First-principles data

Within DD-PBE0 on HSE06 geometries, a substitutional silver impurity at the hafnium site in monoclinic hafnium oxide (charge +2, spin 1/2, about C1 symmetry, nucleus: O with 1 Ag at 2.07 Å and 3 Hf at 2.17 to 2.36 Å, 2.71 Å from the atom with the most spin) is found to have an a_iso(¹⁷O) of -5.06 MHz, a ¹⁷O anisotropic HFCC A_aniso (A∥ = A_iso + 2A_aniso) of -5.33 MHz, a CQ(¹⁷O) of -7.54 MHz and a Voronoi atomic spin population ρ of 0.033 electrons. Within r2SCAN on HSE06 geometries, the silicon–hafnium complex (Si_Al–Hf_Al) in theta-alumina (charge +1, spin 1/2, on the Al site with 4 O at a mean 1.77 Å and the Al site with 6 O at a mean 1.93 Å, about Cs symmetry, nucleus: O with 3 Al at 1.78 to 1.84 Å, 3.14 Å from the atom with the most spin) (remark: this charge is never the stable one; in a test radical the isotropic part was over 25% off the all-electron value) is found to have an a_iso(¹⁷O) of -107 MHz and a ¹⁷O anisotropic HFCC A_aniso (A∥ = A_iso + 2A_aniso) of -10.2 MHz. The niobium–carbon complex (Nb_Zr–C_O) in monoclinic zirconia (charge -2, spin 1/2, on the O site with 4 Zr at a mean 2.21 Å, about C1 symmetry, nucleus: O with 2 Zr at 2.05 to 2.12 Å and 1 Nb at 2.10 Å, 2.1 Å from the atom with the most spin) was studied in PBEsol on HSE06 geometries, where its a_iso(¹⁷O) equals 4.29 MHz, its ¹⁷O anisotropic HFCC A_aniso (A∥ = A_iso + 2A_aniso) equals -1.55 MHz, its CQ(¹⁷O) equals -1.49 MHz and its Voronoi atomic spin population ρ equals 0.031 electrons. Within PBEsol on HSE06 geometries, the lanthanum–fluorine complex (La_Hf–F_O) in ordered Hf₀.₅Zr₀.₅O₂ (Pc, no. 7) (polar orthorhombic phase, Hf and Zr in alternate (001) planes, charge +1, spin 1/2, on the O site with 1 Hf and 2 Zr at a mean 2.11 Å, about C1 symmetry, nucleus: O with 1 O at 2.07 Å, 2 Hf at 2.20 to 2.25 Å and 2 Zr at 2.21 to 2.35 Å, 2.07 Å from the atom with the most spin) (remark: a lower, rearranged state exists) is found to have an a_iso(¹⁷O) of -48.0 MHz, a ¹⁷O anisotropic HFCC A_aniso (A∥ = A_iso + 2A_aniso) of -57.4 MHz, a CQ(¹⁷O) of -5.28 MHz and a Voronoi atomic spin population ρ of 0.362 electrons.